DFT results

| compound | method | remark | pressure [GPa] |
|---|---|---|---|
| non-crystalline silicon-hydrogen (50 at.% Si and 50 at.% H, ρ = 2.073 g/cm³) | r2SCAN+rVV10 | a learned potential made the glass | 9.0 |
| non-crystalline C0.89Si0.11 (ρ = 3.020 g/cm³) | r2SCAN+rVV10 | a learned potential made the glass | 8.3 |
| non-crystalline Si0.62N0.38 (ρ = 2.332 g/cm³) | r2SCAN+rVV10 | a learned potential made the glass | -5.7 |
| amorphous Si53B34H13 at 2.191 g/cm³ | r2SCAN+rVV10 | a learned potential made the glass | 0.1 |